Simulation summary

Crystal & Case & Functional & Remark & (+3/+1) charge transition level above the VBM of monoclinic HfO2 [eV] \\
\hline
V_O + H near the interface of m-HfO2(001) on amorphous SiO2 & 0.6 Å into the a-SiO2 from interface 1 & HISS & one site in one model; the passivant doesn't stay bonded at the defect; a nearby site is lower; a lower state of another sort isn't counted; includes a wider rearrangement of the stack; the same calculation in HSE06 missed its lab check & 3.52 \\